When BCl$_3$ + GeH$_3$ → BCl$_2$ + GeH$_3$Cl (abstraction, gas phase) is calculated with ωB97X-D3(BJ), the bond length r(B–Cl) (reactant 1, reacting bond) is 1.74 Å, the Mayer bond index for the B-Cl bond that reacts in the first reactant is 1.33 and the q$_{Hirshfeld}$(B) in the first reactant is 0.16 e.